Formula & Space group & Case & Functional & Remark & Result \\
\hline
CdZn4S5 & I-4m2 & - & Stillinger-Weber (force field) & - & minimum optical phonon frequency ω$_{min}$ at the Γ point (imaginary modes negative) 56.06 1/cm \\
ZrS2 & - & sheet & PET-MAD-S 1.6 (machine-learned potential) & - & minimum optical phonon frequency ω$_{min}$ at the Γ point (imaginary modes negative) 164.1 1/cm \\
Ni$_{4}$PbZn & #187 & - & PET-OMat-S (machine-learned potential) & - & minimum optical phonon frequency ω$_{min}$ at the Γ point (imaginary modes negative) -67.99 1/cm \\
BGaN$_{3}$Y & #156 & - & SevenNet-l3i5 (machine-learned potential) & - & minimum optical phonon frequency ω$_{min}$ at the Γ point (imaginary modes negative) -284.8 1/cm \\
Mo$_{4}$N$_{6}$TiZr & #164 & - & PET-OMAD-S (machine-learned potential) & - & minimum optical phonon frequency ω$_{min}$ at the Γ point (imaginary modes negative) 96.58 1/cm \\
Ga$_{2}$InN$_{3}$ & #119 & under biaxial strain of +1% in the (001) plane & CHGNet 0.3.0 (machine-learned potential) & - & minimum optical phonon frequency ω$_{min}$ at the Γ point (imaginary modes negative) 104.3 1/cm \\
Si-XII & - & - & SCC-DFTB (tight binding) & - & minimum optical phonon frequency ω$_{min}$ at the Γ point (imaginary modes negative) 133.4 1/cm \\
Pt$_{7}$Si$_{4}$ & #187 & - & MACE-MPA-0 (machine-learned potential) & - & minimum optical phonon frequency ω$_{min}$ at the Γ point (imaginary modes negative) -123.0 1/cm \\
AlAsBN & #160 & under biaxial strain of -0.75% in the (0001) plane & PBE & - & minimum optical phonon frequency ω$_{min}$ at the Γ point (imaginary modes negative) 157.2 1/cm \\
CCu$_{2}$N$_{2}$ & #139 & under biaxial strain of -0.75% in the (100) plane & MACE-MPA-0 (machine-learned potential) & - & minimum optical phonon frequency ω$_{min}$ at the Γ point (imaginary modes negative) -150.3 1/cm \\
Ga2AlP2As & P3m1 & - & GFN1-xTB (tight binding) & - & minimum optical phonon frequency ω$_{min}$ at the Γ point (imaginary modes negative) 54.46 1/cm \\
ReTa & #65 & [010] axis strained uniaxially by +1% & PBEsol & - & minimum optical phonon frequency ω$_{min}$ at the Γ point (imaginary modes negative) 142.3 1/cm \\
SnSiC2 & P-4m2 & -0.5% biaxial strain in the (100) plane & PBEsol & - & minimum optical phonon frequency ω$_{min}$ at the Γ point (imaginary modes negative) 230.7 1/cm; ε$_{∞}$ (isotropic average) 8.466; n$_{∞}$ (orientational average) 2.910 \\
Al$_{7}$GaP$_{8}$ & #6 & uniaxial strain ∥ [010]: +2%, transverse dimensions constant & PBEsol & - & minimum optical phonon frequency ω$_{min}$ at the Γ point (imaginary modes negative) 92.35 1/cm; ε$_{∞}$ (isotropic average) 8.689; n$_{∞}$ (orientational average) 2.948 \\
Sc3AlC & Pm-3m & on the lattice of Ti3AlC & PBEsol & - & minimum optical phonon frequency ω$_{min}$ at the Γ point (imaginary modes negative) 180.1 1/cm \\
CdO$_{2}$Zn & #156 & under an applied pressure of 20 GPa & AM05 & - & minimum optical phonon frequency ω$_{min}$ at the Γ point (imaginary modes negative) -33.77 1/cm \\
CrFeBSb & Pmn21 & - & PET-OMat-S (machine-learned potential) & - & minimum optical phonon frequency ω$_{min}$ at the Γ point (imaginary modes negative) 41.59 1/cm \\
Ni$_{2}$PdPt & #166 & - & EAM (force field) & - & minimum optical phonon frequency ω$_{min}$ at the Γ point (imaginary modes negative) 58.99 1/cm \\
S & #154 & under biaxial strain of -0.75% in the (0001) plane & PBEsol+D3 & - & minimum optical phonon frequency ω$_{min}$ at the Γ point (imaginary modes negative) 18.76 1/cm \\
AgLiS & #216 & - & MS2 & - & minimum optical phonon frequency ω$_{min}$ at the Γ point (imaginary modes negative) 147.2 1/cm \\
alpha-AlH$_{3}$ & - & - & PBE & - & minimum optical phonon frequency ω$_{min}$ at the Γ point (imaginary modes negative) 308.4 1/cm \\
Ba2LaNbO6 & C2/m & -2.4% biaxial strain in the (001) plane & PBEsol & - & minimum optical phonon frequency ω$_{min}$ at the Γ point (imaginary modes negative) 88.47 1/cm \\
Al$_{2}$NP & #115 & +2.4% biaxial strain in (110), no Poisson relaxation & PET-OMAD-S (machine-learned potential) & - & minimum optical phonon frequency ω$_{min}$ at the Γ point (imaginary modes negative) 205.6 1/cm \\
MgCd3O4 & P3m1 & - & PBEsol & - & minimum optical phonon frequency ω$_{min}$ at the Γ point (imaginary modes negative) 39.13 1/cm \\
AlAuS$_{2}$ & #12 & - & MACE-MPA-0 (machine-learned potential) & - & minimum optical phonon frequency ω$_{min}$ at the Γ point (imaginary modes negative) -36.45 1/cm \\
cuprite (Cu$_{2}$O) & - & +1.5% biaxial strain in (001), no Poisson relaxation & PBEsol & - & minimum optical phonon frequency ω$_{min}$ at the Γ point (imaginary modes negative) 67.58 1/cm \\
PbSe$_{2}$Zn & - & free-standing 2D crystal, biaxial strain ε$_{∥}$ = +4.5% & PBE & - & minimum optical phonon frequency ω$_{min}$ at the Γ point (imaginary modes negative) 24.99 1/cm \\
SnZnO2 & P4mm & - & optB88-vdW & - & minimum optical phonon frequency ω$_{min}$ at the Γ point (imaginary modes negative) 160.9 1/cm \\
gamma-CuTi & - & under an applied pressure of 2 GPa & PBE & - & minimum optical phonon frequency ω$_{min}$ at the Γ point (imaginary modes negative) 176.7 1/cm \\
tetragonal C$_{2}$La & - & - & r2SCAN & - & minimum optical phonon frequency ω$_{min}$ at the Γ point (imaginary modes negative) 288.9 1/cm \\
N$_{6}$Ti$_{5}$Zr & #12 & - & GFN1-xTB (tight binding) & - & minimum optical phonon frequency ω$_{min}$ at the Γ point (imaginary modes negative) 122.8 1/cm \\
Zr2Ir3Pt3B2 & P4mm & - & MACE-MPA-0 (machine-learned potential) & doubtful: it relaxed to a cell whose proportions differ from the given one's by over 8% & minimum optical phonon frequency ω$_{min}$ at the Γ point (imaginary modes negative) 32.90 1/cm \\